Simulation summary

gas-phase reaction [Mg(NMe2)2]2 → 2 Mg(NMe2)2 / a collision-limit estimate on ωB97M(2)//PBE0-D3(BJ) (remark: not checked against measurements) / log10 k_∞ (s⁻¹), upper bound, 200 °C: -8.8 / log10 k_∞ (s⁻¹), upper bound, 300 °C: -3.9 / log10 k_∞ (s⁻¹), upper bound, 400 °C: -0.5
the gas-phase reaction [Mg(iBu)2]2 → 2 Mg(iBu)2 / a collision-limit estimate on r2SCAN-D4//PBE0-D3(BJ) (remark: not checked against measurements) / log10 k_∞ (s⁻¹), upper bound, 200 °C: 7.0 / log10 k_∞ (s⁻¹), upper bound, 300 °C: 9.2 / log10 k_∞ (s⁻¹), upper bound, 400 °C: 10.8
gas-phase reaction Mo(PF3)4 → Mo(PF3)3 + PF3 / a collision-limit estimate on CCSD(T)//PBE0-D3(BJ) (remark: not checked against measurements) / log10 k_∞ (s⁻¹), upper bound, 200 °C: 3.1 / log10 k_∞ (s⁻¹), upper bound, 300 °C: 5.8 / log10 k_∞ (s⁻¹), upper bound, 400 °C: 7.7
gas-phase reaction GeMe3(OH) → GeMe3 + OH / a collision-limit estimate on CCSD(T)//PBE0-D3(BJ) (remark: not checked against measurements) / log10 k_∞ (s⁻¹), upper bound, 200 °C: -31.9 / log10 k_∞ (s⁻¹), upper bound, 300 °C: -23.3 / log10 k_∞ (s⁻¹), upper bound, 400 °C: -17.2
the gas-phase reaction CuCl(thf) → CuCl + THF, thf: tetrahydrofuran / a collision-limit estimate on ωB97M-V//PBE0-D3(BJ) (remark: not checked against measurements; unsure, as CCSD(T) disagrees) / log10 k_∞ (s⁻¹), upper bound, 200 °C: 2.8 / log10 k_∞ (s⁻¹), upper bound, 300 °C: 5.3 / log10 k_∞ (s⁻¹), upper bound, 400 °C: 7.1
gas-phase reaction InCl(NH2)2 → In(NH2)2 + Cl / a collision-limit estimate on ωB97M(2)//PBE0-D3(BJ) (remark: not checked against measurements) / log10 k_∞ (s⁻¹), upper bound, 200 °C: -27.0 / log10 k_∞ (s⁻¹), upper bound, 300 °C: -19.4 / log10 k_∞ (s⁻¹), upper bound, 400 °C: -14.0
the gas-phase reaction AuMe3(CNMe) → AuMe3 + CNMe, CNMe: methyl isocyanide / a collision-limit estimate on CCSD(T)//PBE0-D3(BJ) (remark: not checked against measurements) / log10 k_∞ (s⁻¹), upper bound, 200 °C: 2.8 / log10 k_∞ (s⁻¹), upper bound, 300 °C: 5.4 / log10 k_∞ (s⁻¹), upper bound, 400 °C: 7.2
gas-phase reaction SiMe3Br → SiMe2Br + Me / a collision-limit estimate on r2SCAN-D4//PBE0-D3(BJ) (remark: not checked against measurements) / log10 k_∞ (s⁻¹), upper bound, 200 °C: -20.1 / log10 k_∞ (s⁻¹), upper bound, 300 °C: -13.3 / log10 k_∞ (s⁻¹), upper bound, 400 °C: -8.5